Calculated properties

isolated Al atom on Ru(0001) precovered with 1 ML of fcc-site H, adsorbed without reacting with the surface by RPBE (remark: the same calculation in r2SCAN+rVV10 missed its lab check) -> adatom adsorption energy vs. free atom, sign chosen so that positive means bound 2.34 eV
a single Pt adatom on bare β-Mo2N(001), unreacted with the surface by r2SCAN+rVV10 (remark: this method missed its lab check; the slab's magnetism may be an artefact) -> adatom adsorption energy vs. free atom, sign chosen so that positive means bound 6.12 eV
one Ni atom adsorbed on the Ta-terminated side of a clean θ-TaN(0001) slab, adsorbed without reacting with the surface by RPBE (remark: the same calculation in r2SCAN+rVV10 missed its lab check) -> adatom adsorption energy vs. free atom, sign chosen so that positive means bound 4.56 eV
Rh adatom on single-layer 1T-HfS2, adsorbate–surface reactions permitted by r2SCAN+rVV10 (remark: this method missed its lab check; it reacts with the surface, and a lower structure may well be missing) -> adatom adsorption energy vs. free atom, sign chosen so that positive means bound 4.20 eV
single Cu adatom on a free monolayer of MoS2, with one top S in 16 missing, adsorbed without reacting with the surface by r2SCAN+rVV10 (remark: this method missed its lab check) -> adatom adsorption energy vs. free atom, sign chosen so that positive means bound 3.31 eV
single Sn adatom on hydroxylated α-Al2O3(0001), with 15.3 bridging OH per nm², adsorbed without reacting with the surface by rev-vdW-DF2 (remark: the same calculation in r2SCAN+rVV10 missed its lab check; the program warned about an electronic state) -> adatom adsorption energy vs. free atom, sign chosen so that positive means bound 1.25 eV
lone gold adatom on monolayer WSe2, adsorbed without reacting with the surface by PBEsol (remark: the same calculation in r2SCAN+rVV10 missed its lab check) -> adatom adsorption energy vs. free atom, sign chosen so that positive means bound 1.01 eV
a single Ru adatom on bare α-MoO3(010), unreacted with the surface by HSE06+D3(BJ)//r2SCAN+rVV10 (remark: the same calculation in r2SCAN+rVV10 missed its lab check; the program warned about an electronic state) -> adatom adsorption energy vs. free atom, sign chosen so that positive means bound 3.22 eV
atomic Fe on single-layer graphene (isolated adatom), adsorbed without reacting with the surface by PBEsol (remark: the same calculation in r2SCAN+rVV10 missed its lab check) -> adatom adsorption energy vs. free atom, sign chosen so that positive means bound 1.45 eV
lone cobalt adatom on Co(0001), adsorbed without reacting with the surface by RPBE (remark: the same calculation in r2SCAN+rVV10 missed its lab check) -> adatom adsorption energy vs. free atom, sign chosen so that positive means bound 3.36 eV
Rh adatom on single-layer 1T-SnS2, adsorbed without reacting with the surface by PBEsol (remark: the same calculation in r2SCAN+rVV10 missed its lab check) -> adatom adsorption energy vs. free atom, sign chosen so that positive means bound 5.71 eV
single W adatom on chlorinated monoclinic HfO2(-111), with 2.3 terminal Cl and 6.9 bridging Cl per nm², adsorbate–surface reactions permitted by HSE06+D3(BJ)//r2SCAN+rVV10 (remark: the same calculation in r2SCAN+rVV10 missed its lab check; may include a change of the surface itself; it reacts with the surface, and a lower structure may well be missing) -> adatom adsorption energy vs. free atom, sign chosen so that positive means bound 3.46 eV
a single Ti adatom on bare GaAs(110), including any reaction with the surface by r2SCAN+rVV10 (remark: this method missed its lab check; it reacts with the surface, and a lower structure may well be missing) -> adatom adsorption energy vs. free atom, sign chosen so that positive means bound 3.69 eV
a single In adatom on bare ZrN(100), unreacted with the surface by r2SCAN+rVV10 (remark: this method missed its lab check) -> adatom adsorption energy vs. free atom, sign chosen so that positive means bound 2.60 eV
single Ru adatom on TiN(111), with a full layer of O in the places of the next N, and H on one O in three, adsorbed without reacting with the surface by RPBE (remark: the same calculation in r2SCAN+rVV10 missed its lab check; rests on an intact structure that is metastable against reacting with the surface; an idealized termination) -> adatom adsorption energy vs. free atom, sign chosen so that positive means bound 1.03 eV
lone Pt adatom on the bare (010) face of NiSi (space group No. 62 in the Pnma setting, b shortest), adsorbate–surface reactions permitted by RPBE (remark: the same calculation in r2SCAN+rVV10 missed its lab check; may include a change of the surface itself; it reacts with the surface, and a lower structure may well be missing; the thin slab distorts; the surface is metastable, as it has a lower form) -> adatom adsorption energy vs. free atom, sign chosen so that positive means bound 5.85 eV
single Ru adatom on the W(110) surface, adsorbed without reacting with the surface by RPBE (remark: the same calculation in r2SCAN+rVV10 missed its lab check) -> adatom adsorption energy vs. free atom, sign chosen so that positive means bound 6.13 eV
a single Ta adatom on bare TiC(100), unreacted with the surface by PBEsol (remark: the same calculation in r2SCAN+rVV10 missed its lab check) -> adatom adsorption energy vs. free atom, sign chosen so that positive means bound 6.36 eV
single Ta adatom on α-cristobalite SiO2(101) with 4.9 F per nm², adsorbed without reacting with the surface by HSE06+D3(BJ)//r2SCAN+rVV10 (remark: the same calculation in r2SCAN+rVV10 missed its lab check; rests on an intact structure that is metastable against reacting with the surface) -> adatom adsorption energy vs. free atom, sign chosen so that positive means bound 0.39 eV
single Rh adatom on β-Si3N4(0001) with 6.0 Si-H and 6.0 NH per nm², adsorbate–surface reactions permitted by rev-vdW-DF2 (remark: the same calculation in r2SCAN+rVV10 missed its lab check; it reacts with the surface, and a lower structure may well be missing) -> adatom adsorption energy vs. free atom, sign chosen so that positive means bound 3.27 eV
a single Ru adatom on 4H-SiC(0001), with one H on each top Si atom, including any reaction with the surface by r2SCAN+rVV10 (remark: this method missed its lab check; it reacts with the surface, and a lower structure may well be missing) -> adatom adsorption energy vs. free atom, sign chosen so that positive means bound 3.07 eV
Rh adatom on bare InP(110), adsorbate–surface reactions permitted by PBEsol (remark: the same calculation in r2SCAN+rVV10 missed its lab check; it reacts with the surface, and a lower structure may well be missing) -> adatom adsorption energy vs. free atom, sign chosen so that positive means bound 5.33 eV
Ru adatom on bare TaC(100), adsorbed without reacting with the surface by r2SCAN+rVV10 (remark: this method missed its lab check) -> adatom adsorption energy vs. free atom, sign chosen so that positive means bound 4.61 eV
single Ir adatom on Si0.5Ge0.5(100)-(2×1), with one H on each dimer atom, adsorbate–surface reactions permitted by PBEsol (remark: the same calculation in r2SCAN+rVV10 missed its lab check; it reacts with the surface, and a lower structure may well be missing) -> adatom adsorption energy vs. free atom, sign chosen so that positive means bound 6.62 eV